DFT results

1. CoNbSi (F4̄3m), +4.5% uniaxial strain along [111]: r2SCAN meta-GGA lowest optical phonon frequency at Γ (imaginary shown as negative) 260.1 1/cm, mean phonon thermal conductivity κ_ph at a temperature of 300 K 29.63 W m-1 K-1, lattice thermal conductivity perpendicular to the c axis at 300 K 30.66 W m-1 K-1, c-axis lattice thermal conductivity at 300 K 27.59 W m-1 K-1, mean κ_lat of the monoisotopic crystal at T = 300 K 29.77 W m-1 K-1
2. Ag₂AsO₆Ta (P1̄): DFT (PBEsol) lowest optical phonon frequency at Γ (imaginary shown as negative) 29.76 1/cm, ⟨ε_∞⟩ 4.572, static refractive index n(0) averaged over directions 2.138
3. epsilon-indium(III) sulfide, +0.5% biaxial strain in the (10-10) plane: HSE06 hybrid DFT lowest optical phonon frequency at Γ (imaginary shown as negative) 63.41 1/cm
4. ordered Sn₀.₄Si₀.₂Ge₀.₄ (R3m), at 8 GPa: PET-OMat-S (machine-learned potential) lowest optical phonon frequency at Γ (imaginary shown as negative) 11.30 1/cm
5. ordered RbAgSe₀.₅Te₀.₅ (P6̄m2), -2% biaxial strain in the (10-10) plane: DFT-LDA lowest optical phonon frequency at Γ (imaginary shown as negative) 43.44 1/cm
6. ordered Cd₀.₂₅Mg₀.₇₅S₀.₅Te₀.₅ (Pm), +1.5% biaxial strain in the (001) plane, other dimensions held: r2SCAN meta-GGA lowest optical phonon frequency at Γ (imaginary shown as negative) 45.09 1/cm, ⟨ε_∞⟩ 4.895, static refractive index n(0) averaged over directions 2.212
7. sulfuryl chloride (Fdd2), at 2 GPa: vdW-DF-cx lowest optical phonon frequency at Γ (imaginary shown as negative) -42.23 1/cm
8. Ca2Co2Ge2C (C2/m): DFT (PBEsol) lowest optical phonon frequency at Γ (imaginary shown as negative) 122.8 1/cm
9. AsClTe (P3m1): DFT-LDA lowest optical phonon frequency at Γ (imaginary shown as negative) 111.7 1/cm
10. AgMgSr₂ (Amm2): DFT (PBEsol) lowest optical phonon frequency at Γ (imaginary shown as negative) 69.42 1/cm
11. ordered BeZn₁.₅Cd₀.₅SeTe₂ (C2): r2SCAN meta-GGA lowest optical phonon frequency at Γ (imaginary shown as negative) 46.53 1/cm, ⟨ε_∞⟩ 7.135, static refractive index n(0) averaged over directions 2.671
12. AlAuTi (P6̄m2): HSE06 hybrid DFT lowest optical phonon frequency at Γ (imaginary shown as negative) 101.2 1/cm
13. SrMg2Sn2 (I4/mmm): HISS lowest optical phonon frequency at Γ (imaginary shown as negative) 19.30 1/cm
14. AlBGa₂Sb₄ (P4̄2m): DFT-LDA lowest optical phonon frequency at Γ (imaginary shown as negative) 55.20 1/cm
15. BiNaSe₂ (R3̄m), on the lattice of NaErSe2: DFT (PBEsol) lowest optical phonon frequency at Γ (imaginary shown as negative) 87.03 1/cm
16. ordered In₀.₂₅Ga₀.₅Al₀.₂₅As (I4̄): r2SCAN meta-GGA lowest optical phonon frequency at Γ (imaginary shown as negative) 75.96 1/cm, mean phonon thermal conductivity κ_ph at a temperature of 300 K 22.09 W m-1 K-1, lattice thermal conductivity perpendicular to the c axis at 300 K 22.94 W m-1 K-1, c-axis lattice thermal conductivity at 300 K 20.40 W m-1 K-1, mean κ_lat of the monoisotopic crystal at T = 300 K 22.26 W m-1 K-1
17. AlHO₃Sr₂ (I4mm), +3% biaxial strain in the (110) plane: r2SCAN meta-GGA lowest optical phonon frequency at Γ (imaginary shown as negative) 112.3 1/cm, ⟨ε_∞⟩ 3.492, static refractive index n(0) averaged over directions 1.869
18. AgAuPt₂ (P2/m): SevenNet-0 (machine-learned potential) lowest optical phonon frequency at Γ (imaginary shown as negative) 46.39 1/cm
19. chalcopyrite silver gallium telluride, -3% biaxial strain in the (110) plane: r2SCAN meta-GGA lowest optical phonon frequency at Γ (imaginary shown as negative) 24.34 1/cm
20. β-magnesium pyrophosphate (C2/m): r2SCAN meta-GGA lowest optical phonon frequency at Γ (imaginary shown as negative) 68.42 1/cm
21. CaF2-type iron disilicide, +2.4% biaxial strain in the (001) plane: DFT-LDA lowest optical phonon frequency at Γ (imaginary shown as negative) 297.1 1/cm
22. boron monoselenide (R3̄m): PET-OMAD-S+D3(BJ) (machine-learned potential) lowest optical phonon frequency at Γ (imaginary shown as negative) 122.1 1/cm
23. vanadium monoselenide (P6₃/mmc): HSE06 hybrid DFT (remark: not the ground state) lowest optical phonon frequency at Γ (imaginary shown as negative) 157.8 1/cm
24. MgPb₂Se₅Sn₂ (R3m): r2SCAN meta-GGA lowest optical phonon frequency at Γ (imaginary shown as negative) 15.55 1/cm